DFT results

| compound | system | method | remark | segregation energy from a substitutional site in bulk Au (negative if bound) [eV] |
|---|---|---|---|---|
| Sn solute atom in the Σ7 (321)/[-111] symmetric tilt GB in face-centred cubic Au | segregation site: most open Au, boundary area per solute atom = 0.95 nm² | r²SCAN | this method missed its lab check | -0.48 |